Calculated properties

Be₂Ni₃F₁₃ (P-1); r2SCAN+U; cell volume per atom: 11.5 Å3/atom
Rb₂Sn₂O₃ (I2₁3); DD-r2SCANH with spin-orbit coupling; calculated band gap: 2.66 eV